hydroxylated α-Al2O3(0001), with 15.3 bridging OH per nm², reaction CoCp(CO)2 → Co(C5H5)(CO)* + CO (neutral ligand's displacement), 1.37 nm² cell by transition-state theory on HSE06-D3(BJ)//r2SCAN+rVV10 (remark: not checked against measurements; a spin crossing wasn't calculated; a structure isn't fully relaxed; its electronic state is in doubt) → log10 r (r in s⁻¹ per free site), from the gas phase at 1 Torr and 100 °C -7.3, log10 r (r in s⁻¹ per free site), from the gas phase at 1 Torr and 200 °C -5.5, log10 r (r in s⁻¹ per free site), from the gas phase at 1 Torr and 300 °C -4.3, log10 r (r in s⁻¹ per free site), from the gas phase at 1 Torr and 400 °C -3.5, log10 k_ads→TS (k in s⁻¹) at 100 °C -5.3, log10 k_ads→TS (k in s⁻¹) at 200 °C -1.3
gas-phase reaction HfCl4 + Si(OCH3)(OSiH3)3 → Hf(CH3O)Cl3 + SiCl(OSiH3)3, second reactant: a molecular model of a methoxy group; surface modeled: silica by ωB97M-V//ωB97X-D3(BJ) (remark: not checked against measurements) → reaction Gibbs free energy (T = 100 °C, p = 1 bar) 8.3 kJ mol⁻¹, reaction Gibbs free energy (T = 200 °C, p = 1 bar) 7.6 kJ mol⁻¹, reaction Gibbs free energy (T = 300 °C, p = 1 bar) 7.0 kJ mol⁻¹, reaction Gibbs free energy (T = 400 °C, p = 1 bar) 6.4 kJ mol⁻¹
Pt in place of one Si atom 5.0 Å below the Si/Ti-terminated TiSi(210) surface, axes b < c < a by RPBE on rescaled rev-vdW-DF2 geometries (remark: the same calculation in rev-vdW-DF2 missed its lab check on pure metals) → substitution energy of Pt for Si relative to bulk Pt and bulk Si 0.36 eV
isolated Ge adatom on the bare ZrN(100) surface by rev-vdW-DF2 (remark: the same calculation in r2SCAN+rVV10 missed its lab check on barriers; the program warned about an electronic state) → hopping barrier along the easiest diffusion direction 1.421 eV
bare wurtzite ZnO(10-10), ordered monolayer of the carboxylic acid C13H10O2 (R-COOH → RCOO* + H*, R = biphenyl-4-yl, H* on a surface anion), grafting density 3.98 molecules/nm², 2 per simulation cell by BEEF-vdW on rev-vdW-DF2 geometries (remark: this kind of calculation missed its lab check; such changes were mostly too negative) → work function shift relative to the uncoated surface, from the vacuum potential step in the absence of band bending -1.17 eV
NH2/NH-terminated β-Si3N4(0001) (6.0 NH2 nm⁻², 6.0 NH nm⁻²), band of the symmetric N-H stretch of weakly hydrogen-bonded NH2 bonded to Si (one mode per cell) at the reacting site before the step N-HfCl(NH2)2* + NH3 → N-Hf(NH2)3* + HCl (earlier: HfCl4 binds at N-H and loses Cl as HCl, then NH3 replaces the grafted group's Cl with NH2, releasing HCl (twice)), in-plane cell area of 1.5 nm² by rev-vdW-DF2 (remark: not checked against measurements) → IR intensity per cell with the field normal to the surface 1.4 km/mol
AA-stacked bilayer 1T-GeI2, site letters run upward through the stack, cations lowercase and anions uppercase by rev-vdW-DF2 (remark: not checked against measurements; sensitive to the choice of valence shells) → interlayer spacing d (between the facing atomic planes) 3.359 Å
wurtzite GaN [P63mc], B on Ga's site next to Be on Ga's site, charge 0, spin 1/2, about Cs symmetry, nucleus: Ga with 4 N at 1.94 to 1.98 Å, 4.02 Å from the atom with the most spin, mean of 2 alike by DFT-HSE06 (remark: the isotropic part lacks core polarization) → A_iso(⁶⁹Ga) 3.42 MHz, axial hyperfine coupling constant b of ⁶⁹Ga (with A∥ = a + 2b) 2.57 MHz